r2SCAN ΔSCF run on amorphous In-Ga-Zn-O (In:Ga:Zn = 1:1:2), random atom, without defects (remark: not checked against measurements; a learned potential made the glass) finished: scatter (1σ) of the core-level Zn 2p binding-energy shift (over 16 sites) = 0.28 eV, core-level Zn 2p binding-energy shift (relative to its element's mean in the defect-free film, mean over the 11 sites where it's bonded to 4 O) = -0.11 eV, core-level Zn 2p binding-energy shift (relative to its element's mean in the defect-free film, mean over the 5 sites where it's bonded to 5 O) = 0.11 eV
LAK ΔSCF on r2SCAN geometries run on amorphous In-Zn-O with In:Zn = 1:1, nearest metal to an H on metal at interstitial H (charge -1) (remark: not checked against measurements; a learned potential made the glass; some sites may ionize in a larger cell; some sites include a lasting rearrangement of the glass; most sites probably have a lower form) finished: scatter (1σ) of the core-level Zn 2p binding-energy shift (over 18 sites where that is Zn) = 0.28 eV
HSE06 ΔSCF on r2SCAN geometries run on InGaZnO4 in a low-density amorphous state at 5.24 g/cm³, nearest metal to an H on metal at an O vacancy holding one H (charge -1; with two electrons trapped on metals) (remark: not checked against measurements; a learned potential made the glass; some sites may ionize in a larger cell; most sites are probably less stable than at charge +1) finished: scatter (1σ) of the core-level Zn 2p binding-energy shift (over 12 sites where that is Zn) = 0.36 eV
r2SCAN ΔSCF run on amorphous In-Ga-Zn oxide (In:Ga:Zn = 4:1:1), nearest metal to an H on metal at interstitial H (charge -1) (remark: not checked against measurements; a learned potential made the glass; some sites include a lasting rearrangement of the glass; most sites probably have a lower form) finished: scatter (1σ) of the core-level Zn 2p binding-energy shift (over 10 sites where that is Zn) = 0.19 eV